Simulation summary

| Compound | Symmetry | System | Method | Defect formation energy [eV] |
|---|---|---|---|---|
| Zr3Ge3N8 | No. 44 | neutral N vacancy (VN) (next to 3 Ge and 1 Zr), 28-atom host supercell, chemical potentials taken from the elemental phases | DFT-r2SCAN | 1.70 |